Calculated properties

[rev-vdW-DF2] solid Pd(C11H5F6N2)(acac) (C11H5F6N2 has SMILES FC(F)(F)c1cc(C(F)(F)F)c(-c2ccccn2)[n-]1), molecular crystal, space group P-1, 2 formula units per primitive cell: volumetric mass density = 1.945 g/cm3, Γ-point frequency of the lowest optical branch = 17 cm⁻¹
[TASK on r2SCAN geometries] heavily doped AlP (F-43m) with 1.56% substitution of P by Ge ([Ge] = 3.8×10²⁰ cm⁻³), neutral dopants in a periodic supercell, lattice constants fixed at the undoped r2SCAN values, 3m site symmetry, without SOC (remark: not checked against measurements; another form is close in energy, and other methods may prefer it; the valence band edge is ill-defined): calculated mean energy of the second-lowest minority-spin Ge p level in the gap (above the valence band edge) = 0.80 eV, calculated bottom of the second-lowest minority-spin Ge p level in the gap (above the valence band edge) = 0.70 eV, calculated top of the second-lowest minority-spin Ge p level in the gap (above the valence band edge) = 0.94 eV, filling of the second-lowest minority-spin Ge p level in the gap = 0.0 %, share on Ge of the second-lowest minority-spin Ge p level in the gap = 40 %
[HSE06-D3(BJ)//r2SCAN+rVV10] β-Si3N4(0001) (NH2: 6.0/nm², NH: 6.0/nm²), reaction N-H* + N-Zr(NMe2)3* → (N)2Zr(NMe2)2* + HNMe2 (later ligand exchange; following N-H* + Zr(NMe2)4 → N-Zr(NMe2)3* + HNMe2; the grafted Zr is bonded to one NH and one NH2 of the surface), periodic cell with a 1.50 nm² cross section (remark: not checked against measurements; may be largely strain): reaction energy ΔE with the products at infinite separation = 0.67 eV, ΔE_rxn to the adsorbed products, prior to product desorption = 0.01 eV, energy of desorption of the volatile reaction product = 0.66 eV
[RPBE] diffusion of oxygen along the Σ5 (310)[001] symmetrical tilt grain boundary in body-centered cubic tantalum (remark: the same calculation in r2SCAN missed its lab check): Q along [001] (formation + migration) = 1.01 eV, Q along [1-30] (formation + migration) = 1.01 eV, activation energy difference relative to bulk diffusion, along the easiest direction = 0.12 eV, segregation-corrected activation energy difference, Qgb + E_seg − Q_bulk (easiest direction) = -0.32 eV